formula & space group & case & theory & remark & result \\
\hline
monoclinic zirconia & - & Nᵢ, charge +2, spin 1/2, about C1 symmetry, nucleus: Zr with 7 O at 2.03 to 2.28 Å, 2.96 Å from the atom with the most spin & PBEsol on HSE06 geometries & the isotropic part lacks core polarization & axial hyperfine parameter b of ⁹¹Zr (defined by A∥ = a + 2b) -2.36 MHz \\
monoclinic hafnium oxide & P2₁/c & Mg_Hf-Hᵢ complex, q = 0, S = 1/2, approximately C1 symmetry & r²SCAN on HSE06 geometries & this charge is never the stable one & integrated spin density summed over all H sites 0.00 electrons; integrated spin density summed over all Hf sites -0.03 electrons; integrated spin density summed over all Mg sites 0.00 electrons; integrated spin density summed over all O sites 1.03 electrons \\
gas-phase dissociation SiEtF3 → SiEtF2 + F & - & - & PBE0-D3(BJ)//ωB97X-D3(BJ) & not checked against measurements & ΔE_diss(0 K) 6.76 eV \\
gas-phase ion-pair formation e⁻ + InMe2(hfac) → InMe2⁺ + hfac⁻ + e⁻ & - & hfac: hexafluoroacetylacetonato & ωB97M-V//ωB97X-D3(BJ) & not checked against measurements & thermochemical threshold Eth(0 K) 6.26 eV \\
Al(CH3)3 on a clean Cu(110) slab & - & coverage 0.93 × 10¹⁴ cm⁻², molecular state & rev-vdW-DF2 & - & shortest adsorbate–surface Al–Cu distance 2.48 Å \\
amorphous SiO₂ with 4.1×10¹⁴ OH/cm² & - & reaction O-H* + Hf(OiPr)4 → O-Hf(OiPr)3* + iPrOH (Hf(OiPr)4 = tetraisopropoxohafnium) at a full inhibitor layer of acetic acid (bound by AcOH + OH* → C2H3O2* + H2O; 3.4 per nm²), less one molecule per cell,, 10 Pa gas pressure, 1.45 nm² cell & transition-state theory on ωB97M-V//r²SCAN+rVV10 & not checked against measurements; one patch of a glass that a learned potential made; the separated products may be too high; the slab has a lower form; with estimated vibrations & Arrhenius activation energy for desorption of the gaseous product at 250 °C 0.88 eV; decadic logarithm of the rate constant for release of the gaseous product from the surface in s⁻¹ at 250 °C 9.1 \\
imidazole adsorbed on Si(100)-(2×1), with one Cl on each dimer atom & - & coverage 0.85 × 10¹⁴ cm⁻², molecular state & HSE06-D3//r²SCAN+rVV10 & not checked against measurements; a bond of the surface opens & electronic adsorption energy ΔE_ads, exothermic negative -0.53 eV \\
CuAu-I ordered InGaAs2 & P-4m2 & Sb on Ga's site, In and Ga in alternate (001) planes (the real alloy is mostly random), charge +2 & r²SCAN & such values missed their lab check, which had only other elements; one k-point can split like atoms by about 0.3 eV & ΔEB(Ga 2p) relative to the perfect crystal (initial state, mean of 4 atoms 4.2 Å from the defect centre) 0.48 eV; ΔEB(In 3d) relative to the perfect crystal (initial state, mean of 4 atoms 4.2 Å from the defect centre) 0.48 eV; ΔEB(In 3d) relative to the perfect crystal (initial state, mean of 3 atoms 4.3 Å from the defect centre) 0.48 eV \\
dissociative electron attachment to gas-phase TiOI yielding I⁻ and TiO & - & - & r²SCAN-D4//ωB97X-D3(BJ) & not checked against measurements & thermochemical threshold Eth(0 K) 0.21 eV \\
wurtzite AlN & P63mc & Sc on Al's site, neutral & r²SCAN & - & distance between Sc and its 3 nearest N neighbours 2.04 Å; k_stretch(Sc–N) for the 3 nearest N atoms 10.8 eV/Å²; d(Sc–N) for the 4th nearest N atom 2.08 Å; bond-stretching force constant k between Sc and its 4th closest N atom 8.4 eV/Å² \\
bare Co(0001) & - & reaction MoO2Br2 → MoO2Br* + Br*, 0.84 nm² cell, gas at 10 Pa & transition-state theory on r²SCAN+rVV10 & this method missed its lab check on sticking probabilities & log10 kr (reverse reaction, kr in s⁻¹) at 250 °C 9.0 \\
low-density amorphous structure of InGaZnO₄ at 5.24 grams per cubic centimetre & - & no defects introduced & HSE06 on r²SCAN geometries & such values missed their lab check, which had only other elements; a learned potential made the glass & site-averaged absolute QCC (C_Q) of In-115, mean across 8 quenched structures 230 MHz; mean absolute ¹¹⁵In quadrupolar coupling constant C_Q (minimum of 8 quenched samples) 218 MHz; mean absolute ¹¹⁵In quadrupolar coupling constant C_Q (maximum of 8 quenched samples) 239 MHz; scatter (1σ) of the mean size of the quadrupole coupling C_Q of ¹¹⁵In (over 8 quenched samples) 7 MHz \\
boron nitride & P6₃/mmc & layered hexagonal structure, in tension along [0001], other stresses relaxed & rev-vdW-DF2 & - & σ_true at 1% tensile strain 0.32 GPa; σ_true at 2.5% tensile strain 0.73 GPa; σ_true at 5% tensile strain 1.26 GPa; σ_true at 7.5% tensile strain 1.63 GPa; σ_true at 10% tensile strain 1.87 GPa; σ_true at 12.5% tensile strain 2.00 GPa \\
rutile germanium dioxide & - & Mn_Ge, most stable configuration of each charge state & DD-r²SCAN & not checked against measurements & acceptor level (0/1-) above Ev 3.06 eV; pressure coefficient of the (0/-1) transition level relative to the valence band maximum 36 meV/GPa; shift per unit pressure of the (0/-1) trap depth measured from the conduction band edge, EC − ET 16 meV/GPa \\
Al₃Ni₂ & P3̄m1 & off-center O_Ni & RPBE + defect scattering theory & not checked against measurements; another form has nearly the same energy & Δρ0,avg/c in the dilute limit 23.5 μΩ cm per at.% \\
Zn/Ti co-substituted wurtzite GaN with cation-site fractions of 4.17% Zn and 4.17% Ti & - & fully relaxed, single Ga₄₄Zn₂Ti₂N₄₈ SQS & r²SCAN & not checked against measurements & a lattice parameter 3.192 Å; c-axis lattice parameter 5.188 Å \\
single tantalum adatom on suspended monolayer NbS₂ (1H polytype) without defects & - & - & r²SCAN+rVV10 on rev-vdW-DF2 geometries & this method missed its lab check; noisy, as this method makes the sheet falsely magnetic & maximum binding energy over all sites, relative to the free atom (positive = bound) 7.43 eV; saddle-point energy for permeation relative to the free atom -5.14 eV \\
H at the Σ9 symmetric tilt grain boundary with [11̄0] tilt axis and (114) habit plane in fcc Ir & - & one solute per 1.25 nm² of boundary area & r²SCAN & not checked against measurements; the parted cell's thin grains changed as it relaxed & FS segregation energy with the solute in its most stable site on either fracture surface, interstitial site in bulk Ir as zero (negative = bound) -1.76 eV \\
CH₃NH(a) → CH₃(a) + NH(a) on the molybdenum (110) surface & - & - & rev-vdW-DF2 & this method missed its lab check & barrier height from the adsorbed reactant to the transition state 1.23 eV \\
H-adsorbed W(110) (θ = 3.5 H/nm², initially adsorbate-free surface) & - & reaction 1/2 H2(g) → H(surface), 0.85 nm² supercell & rev-vdW-DF2//r²SCAN+rVV10 & r2SCAN+rVV10 missed its lab check & mean energy of reaction for building up this coverage from zero -0.74 eV; ΔEr averaged over the coverage interval starting at 1.2 nm⁻² and ending at this coverage -0.75 eV \\
amorphous mixed oxide of indium, gallium and zinc in the atomic proportions 2:1:1 & - & Ga atom (bonded to 4 O; 2.59 Å from the defect) at interstitial H (charge -1; as a hydroxyl; nearest metals Ga at 2.4 Å, Zn at 2.6 Å, Ga at 2.6 Å, Ga at 2.6 Å and In at 2.9 Å) & r²SCAN & such values missed their lab check; a learned potential made the glass; the structure isn't a minimum in HSE06; metals trap two of the electrons, and in HSE06 such forms are almost never as stable as charge +1; includes a lasting rearrangement of the glass & ⁷¹Ga C_Q -7.5 MHz; EFG tensor asymmetry 0.47 \\
zinc-blende gallium arsenide & F4̄3m & As_Ga, charge +1, spin 1/2, about Td symmetry, nucleus: Ga with 4 As at 2.45 to 2.46 Å, 4.63 Å from the atom with the most spin, mean of 12 alike & DD-PBE0 on HSE06 geometries & - & Voronoi spin population of the atom 0.000 electrons \\
bare (010) surface of NiSi (space group Pnma, b < a and b < c) & - & N atom (bonded to N and O, and to Si of the surface) of intact adsorbed N2O, at a coverage of 0.89/nm² & PBEsol ΔSCF on r²SCAN+rVV10 geometries & its lab check passed, but had no case like this; the thin slab distorts; the surface is metastable, as it has a lower form; at best metastable, as a reacted form is lower; a bond of the surface opens & N 1s core-level binding energy relative to EF (calibrated against one experimental peak) 399.74 eV \\
bcc tantalum & - & r²SCAN geometry & LAK & - & ρλ at constant λ 4.54 ×10⁻¹⁶ Ω m² \\